Calculated properties

compound, symmetry, case, functional, "lattice thermal conductivity along the c axis at 300 K (BTE, HSE06) [W/(m K)]"
calcite-type InBO3, R-3c, temperature: 300, HSE06, 16.06